Computed values

r2SCAN meta-GGA gives PtCo₂Zr₂ (P4/mbm, no. 127) a sizes of spin moments (with spin-orbit coupling, Zr) of 0.15 μB, a sizes of spin moments (with spin-orbit coupling, Co) of 1.11 μB and a net spin moment (with spin-orbit coupling) of 1.51 μB per formula unit.
r2SCAN meta-GGA predicts that GaPtRuSc (F4̄3m, no. 216) has a colour CIELAB (L*) of 73, a colour CIELAB (a*) of 2, a colour CIELAB (b*) of 3 and a colour CIELAB (C*) of 4.
r2SCAN meta-GGA gives PdNiSb (P4/nmm, no. 129) a nearest neighbours (Ni–Sb) of 2.57 Å and a nearest neighbours (Pd–Sb) of 2.69 Å.
r2SCAN meta-GGA predicts that Ti₂Y₂KO₅S₂ (P4/mmm, no. 123) has a reflectance (450 nm) of 14 %, a reflectance (550 nm) of 12 %, a reflectance (633 nm) of 9 % and a reflectance (650 nm) of 8 %.
r2SCAN meta-GGA predicts that ordered Sr₀.₅Ca₁.₅NI (P3m1, no. 156) has a formation energy of -1.35 eV/atom.
r2SCAN meta-GGA predicts that SnInNb₄C₂ (P6̄m2, no. 187) has a plasma frequency of 4.55 eV, a rms Fermi velocity of 5.26 ×10⁵ m/s, a resistivity times mean free path of 13.5 ×10⁻¹⁶ Ω m², a lowest plasma frequency of 2.20 eV, a highest plasma frequency of 5.35 eV and a resistivity times mean free path along best axis of 10.0 ×10⁻¹⁶ Ω m².
HSE06 hybrid DFT gives LiTlI4 (I-4) a calculated band gap of 2.07 eV.
r2SCAN meta-GGA gives SrRh4B4 (P42/n) a colour CIELAB (L*) of 75, a colour CIELAB (a*) of 0.00, a colour CIELAB (b*) of 0.00 and a colour CIELAB (C*) of 1.